Computed values

According to r2SCAN+rVV10, a top Al atom (originally bonded to 5 F) carrying 2 SCH3 (the surface has 2 F fewer) on five-coordinate site of α-AlF3(01-12) (1.92 nm² cell) (remark: a state may be metastable) has a Bader charge of the Al atom of 2.57 e, a total Bader charge of the ligands of -1.45 e, an outward displacement of the Al atom of 0.24 Å, a length of the Al atom's shortest bond to the surface of 1.80 Å and a number of the Al atom's remaining bonds to the surface of 4.
At the r2SCAN+rVV10 level, a top Al atom (originally bonded to 3 O and 3 F) carrying 1 I (the surface has 1 F fewer) on fluorinated α-Al2O3(0001), θ(F) = 15.3 nm⁻² (1.37 nm² cell) shows a Bader charge of the Al atom of 2.57 e, an outward displacement of the Al atom of 0.09 Å, a length of the Al atom's shortest bond to the surface of 1.77 Å and a number of the Al atom's remaining bonds to the surface of 5.